DFT-PBEsol gives CdPbSeTe in R3m (pressurized to 2 GPa) a volume per atom of 27 Å³/atom.
PET-OMAD-S (machine-learned potential) predicts that HfTa2Nb2C5 in Cm (-0.8% biaxial strain in the (001) plane) has a volume per atom of 11 Å³/atom.